First-principles data

compound & system & theory & remark & result \\
\hline
amorphous InGaZnO4 of low density (5.53 g/cm³) & O atom (bonded to 2 Ga and 1 Zn; 3.44 Å from the defect) at an O vacancy (charge +2; the missing O was bonded to 1 In, 1 Ga and 1 Zn; nearest metals Ga at 2.0 Å, Zn at 2.1 Å, In at 2.3 Å, Ga at 2.6 Å and Ga at 3.3 Å) & HSE06 on r2SCAN geometries & such values missed their lab check; a learned potential made the glass; includes a lasting rearrangement of the glass & C_Q (e²qQ/h) of ¹⁷O 4.86 MHz \\
gas-phase reaction TaEt5 + H2S → TaEt4(SH) + C2H6 & - & PBE0-D3(BJ) & not checked against measurements; the barrier from the reactants' complex may be much higher & ΔH^‡ at 298 K for one step, referenced to isolated reactants 14.9 kJ/mol; ΔS$_{act}$ at 298 K, 1 bar (one step, reactants at infinite separation) -174 J/(mol K) \\
CH2CHCCH adsorbed on Ir(211) & - & detailed balance with unit sticking on optB88-vdW//rev-vdW-DF2 & the same calculation in rev-vdW-DF2 missed its lab check on binding energies & common logarithm of the desorption rate coefficient k$_{des}$ in s⁻¹ at 200 °C -22.0; common logarithm of the desorption rate coefficient k$_{des}$ in s⁻¹ at 300 °C -14.7; common logarithm of the desorption rate coefficient k$_{des}$ in s⁻¹ at 400 °C -9.6 \\
oxidative attack of H$_2$O$_2$ on the Ge–Sn bond of the GeF$_3$–SnH$_3$ cluster model of GeSn in water & with 3 extra water molecules treated explicitly, 1 mol L⁻¹ etchant, oxidation via a multistep mechanism & ωB97M-V/C-PCM//B3LYP-D4 & this method missed its lab check & activation free energy at 25 °C (largest rise from the reactants or any earlier minimum, on or off the pathway) 100.6 kJ/mol; common logarithm of the transition-state theory (TST) rate per bond per second in 1 molar etchant at 25 °C -4.8 \\